Calculated properties

CeCmV2O8 (space group I-4m2); r2SCAN+U; nearest neighbours (V–O) 1.71 Å; nearest neighbours (Cm–O) 2.40 Å; nearest neighbours (Ce–O) 2.42 Å
Ca2Pd3InGe4 (space group P-4m2); r²SCAN; nearest neighbours (Pd–Ge) 2.44 Å; nearest neighbours (In–Ge) 2.69 Å; nearest neighbours (Ca–Ge) 3.21 Å
Hf5Ru3 (space group P4/mmm); r²SCAN; nearest neighbours (Hf–Ru) 2.80 Å
Cs3KTh2S6 (space group C2/m); r2SCAN+rVV10; nearest neighbours (Th–S) 2.62 Å; nearest neighbours (K–S) 3.13 Å; nearest neighbours (Cs–S) 3.37 Å
Hf3TiFe4 (space group P4/mmm); r²SCAN; nearest neighbours (Ti–Fe) 2.62 Å; nearest neighbours (Hf–Fe) 2.69 Å
AgCdMnCl6 (space group P-31c); r2SCAN+U; nearest neighbours (Mn–Cl) 2.46 Å; nearest neighbours (Cd–Cl) 2.63 Å; nearest neighbours (Ag–Cl) 2.68 Å
La2HfO5 (space group Pnma); r²SCAN; nearest neighbours (Hf–O) 1.93 Å; nearest neighbours (La–O) 2.43 Å
Sc4Mg3Ru (space group P4/mmm); r²SCAN; nearest neighbours (Sc–Ru) 2.75 Å; nearest neighbours (Sc–Mg) 3.17 Å